Simulation summary

## tetragonal W$_5$Mo$_4$ [I4/mmm, #139], under 10 GPa pressure
optPBE-vdW results
average DOS within approximately ±0.2 eV of the Fermi level: 0.525 states/eV per atom

## triclinic Au$_2$SbAsS$_4$ [P1, #1]
r2SCAN meta-GGA results
speed of sound (shear waves, polycrystal): 1.329 km/s
elastic Debye temperature θ$_D$: 148.5 K